| Crystal | Symmetry | System | Theory | Result |
|---|---|---|---|---|
| Mo<sub>3</sub>Ir | P3m1 | lattice parameters set to Ru<sub>3</sub>Ir values | optB88-vdW | density of states within about 0.4 eV of the Fermi level 0.970 states/eV per atom |
| Sr<sub>9</sub>Cd<sub>4</sub>Bi<sub>9</sub> | Pbam | (010) biaxial strain, ε = +1% | r2SCAN+D3(BJ) | density of states within about 0.4 eV of the Fermi level 0.272 states/eV per atom; energy relative to the unstrained cell 1.407 meV/atom; mean in-plane stress, positive in tension 0.629 GPa |